At the PET-OMat-S (machine-learned potential) level, Co1 Mo1 Ni1 (P3m1, #156) shows an elastic constant C44 of 78.39 GPa, a VRH Poisson's ratio of 0.378, a polycrystalline longitudinal sound velocity of 5.290 km s⁻¹, a speed of sound (shear waves, polycrystal) of 2.344 km s⁻¹ and a Debye temperature (elastic) of 338.5 K.
At the PET-OMAD-S (machine-learned potential) level, As1 H1 Mg2 (P4/mmm, #123) shows an elastic constant C44 of 20.73 GPa, a VRH Poisson's ratio of 0.247, a polycrystalline longitudinal sound velocity of 5.670 km s⁻¹, a speed of sound (shear waves, polycrystal) of 3.288 km s⁻¹ and a Debye temperature (elastic) of 430.8 K.
According to PET-MAD-S 1.6 (machine-learned potential), PbSrF4 (R-3m) has an elastic constant C44 of 30.01 GPa, a VRH Poisson's ratio of 0.323, a polycrystalline longitudinal sound velocity of 4.323 km s⁻¹, a speed of sound (shear waves, polycrystal) of 2.213 km s⁻¹ and a Debye temperature (elastic) of 288.2 K.
At the PBEsol level, La1 Li2 Pb1 (Fm-3m, #225) shows an elastic constant C44 of 29.14 GPa, a VRH Poisson's ratio of 0.217, a polycrystalline longitudinal sound velocity of 3.474 km s⁻¹, a speed of sound (shear waves, polycrystal) of 2.090 km s⁻¹ and a Debye temperature (elastic) of 245.4 K.
At the SevenNet-l3i5 (machine-learned potential) level, Co2PBr (R3m) shows an elastic constant C44 of 22.82 GPa, a VRH Poisson's ratio of 0.380, a polycrystalline longitudinal sound velocity of 4.460 km s⁻¹, a speed of sound (shear waves, polycrystal) of 1.965 km s⁻¹ and a Debye temperature (elastic) of 261.1 K.
At the optB88-vdW level, Cu3Au-type TaIr3 shows an elastic constant C44 of 244.6 GPa, a VRH Poisson's ratio of 0.241, a polycrystalline longitudinal sound velocity of 5.365 km s⁻¹, a speed of sound (shear waves, polycrystal) of 3.135 km s⁻¹ and a Debye temperature (elastic) of 417.9 K.
According to PET-OMat-S (machine-learned potential), Mg8 S1 Se4 Te3 (P3m1, #156) has an elastic constant C44 of 11.85 GPa, a VRH Poisson's ratio of 0.349, a polycrystalline longitudinal sound velocity of 4.190 km s⁻¹, a speed of sound (shear waves, polycrystal) of 2.017 km s⁻¹ and a Debye temperature (elastic) of 219.5 K.
According to RPBE, cubic cesium germanium chloride has an elastic constant C44 of 10.97 GPa, a VRH Poisson's ratio of 0.262, a polycrystalline longitudinal sound velocity of 3.478 km s⁻¹, a speed of sound (shear waves, polycrystal) of 1.974 km s⁻¹ and a Debye temperature (elastic) of 204.8 K.
According to PET-OMat-S+D3(BJ) (machine-learned potential), Cd2 I1 P1 (R3m, #160) has an elastic constant C44 of 2.04 GPa.
According to MACE-MPA-0 (machine-learned potential), Pd1 Th2 (I4/mcm, #140) has an elastic constant C44 of 30.78 GPa, a VRH Poisson's ratio of 0.356, a polycrystalline longitudinal sound velocity of 3.115 km s⁻¹, a speed of sound (shear waves, polycrystal) of 1.473 km s⁻¹ and a Debye temperature (elastic) of 165.5 K.
At the PBEsol+D3 level, Mg4 Se3 Te1 (P-43m, #215) shows an elastic constant C44 of 20.25 GPa, a VRH Poisson's ratio of 0.367, a polycrystalline longitudinal sound velocity of 4.427 km s⁻¹, a speed of sound (shear waves, polycrystal) of 2.027 km s⁻¹ and a Debye temperature (elastic) of 225.1 K.
At the SevenNet-l3i5 (machine-learned potential) level, Ba2ZrPbO6 (P4/mmm) shows an elastic constant C44 of 65.53 GPa, a VRH Poisson's ratio of 0.257, a polycrystalline longitudinal sound velocity of 5.663 km s⁻¹, a speed of sound (shear waves, polycrystal) of 3.240 km s⁻¹ and a Debye temperature (elastic) of 426.1 K.